Simulation summary

When a random atom in a-InGaZnO4 obtained at a quenching rate of 270 K ps⁻¹ (defect-free) is calculated with r2SCAN ΔSCF (remark: not checked against measurements; a learned potential made the glass), the average O 1s binding energy of the 8 sites bonded to 2 In and 1 Ga minus the average for O in the defect-free film is -0.07 eV, the O 1s XPS binding-energy shift from the element's average in the defect-free film (mean over the 3 sites with a bonding environment of 2 In, 1 Ga and 1 Zn) is 0.21 eV, the average O 1s binding energy of the 3 sites bonded to 2 In and 2 Zn minus the average for O in the defect-free film is 0.28 eV, the average O 1s binding energy of the 5 sites bonded to 3 In and 1 Zn minus the average for O in the defect-free film is -0.09 eV, the average O 1s binding energy of the 5 sites bonded to 1 In and 2 Ga minus the average for O in the defect-free film is 0.42 eV and the O 1s XPS binding-energy shift from the element's average in the defect-free film (mean over the 6 sites with a bonding environment of 1 In, 1 Ga and 1 Zn) is -0.04 eV.